tetragonal Li3TlTe2Se in P4/mmm | DFT (PBE) | average volume per atom: 29.1 Å³ per atom
tetragonal Ga2S2Te in I41md, (100) face, 10.8 Å slab | PBE+D3(BJ) (remark: doubtful: the cell's symmetry or starting geometry may have kept it from a lower structure) | work function: 5.33 eV
InGaSTe, 2D slab | rSCAN (remark: doubtful) | E_vac − E_CBM: 3.77 eV
SnGe3 in Cc | GFN1-xTB (tight binding) | mixing energy relative to Sn and Ge in the Ia-3 structure: -185.8 meV atom⁻¹